First-principles data

cubic yttrium oxide (space group #206), nearest-neighbor H_i–H_i pair, charge -1, spin 1/2, about C3 symmetry | HSE (remark: this charge is never the stable one) | net unpaired spin on all hydrogen atoms combined: 0.63 electrons | net unpaired spin on all oxygen atoms combined: 0.37 electrons | net unpaired spin on all yttrium atoms combined: 0.00 electrons
monoclinic HfO2 (space group P21/c), Sc on Hf's site next to interstitial H, charge +1, spin 1/2, about C1 symmetry | DD-PBE0 on HSE06 geometries | net unpaired spin on all hydrogen atoms combined: 0.00 electrons | net unpaired spin on all hafnium atoms combined: -0.03 electrons | net unpaired spin on all oxygen atoms combined: 1.04 electrons | net unpaired spin on all scandium atoms combined: -0.01 electrons
hexagonal lanthanum oxide, nearest-neighbor N_O–H_i pair, charge -1, spin 1/2, on the O site with 6 La at a mean 2.73 Å, about C3v symmetry | PBEsol on HSE06 geometries (remark: this charge is never the stable one) | net unpaired spin on all hydrogen atoms combined: 0.16 electrons | net unpaired spin on all lanthanum atoms combined: 0.47 electrons | net unpaired spin on all nitrogen atoms combined: 0.05 electrons | net unpaired spin on all oxygen atoms combined: 0.33 electrons